DFT results

Calculations on Al$_2$B$_8$Co$_7$Fe$_2$ (No. 71) with r²SCAN yield a cell volume per atom of 8.5 Å3/atom.

With r²SCAN, we obtain for GeMoZr (No. 189) a mass per unit volume of 8.21 g/cc, a formation energy with respect to competing phases of 99 meV atom⁻¹, a cohesive energy (E$_{coh}$) of 5.62 eV/atom and a N(E$_F$) of 0.71 per eV per atom.